1. AlIn6Sb7 (R3, no. 146), neutral antisite Al on the In sublattice (site 2 of 2), pure-element reservoirs, 42-atom supercell: r2SCAN ΔEf 0.00 eV